DFT results

Formula, Symmetry, Method, Remark, Energy of formation [eV/atom]
ordered InAs₀.₆Sb₀.₄, Imm2, LDA, doubtful: it includes the strain energy of another functional's geometry, -0.14
Na₄ZnAs₂, R3̄m, PET-OMat-S (machine-learned potential), -, -0.43
BaNiGa, P63/mmc, LDA, doubtful: it includes the strain energy of another functional's geometry, -0.20
SrPb2SiCl2, Immm, rVV10, -, -0.97
ordered Cs₀.₅Rb₀.₅BrF, I4mm, HSE06, -, -1.87
NaInGeO₄, I4̄, SCAN+rVV10, -, -1.80
Ge₃S₄Te₂, P3m1, vdW-DF3-opt2, -, -0.19
Ti₄CN₃, Pmmm, PET-OMat-S (machine-learned potential), -, -1.58
La₄N₂Te₃, C2/c, PET-OMAD-S (machine-learned potential), -, -1.51
ordered Rb₀.₅Na₀.₅CaAs₀.₅Sb₀.₅, P4mm, PET-OMAD-S (machine-learned potential), -, -0.76
Hf₃NbCN₃, Pmmm, PBEsol, -, -1.51
inverse Heusler Mn2CoSi, F-43m, r2SCAN, doubtful, -0.34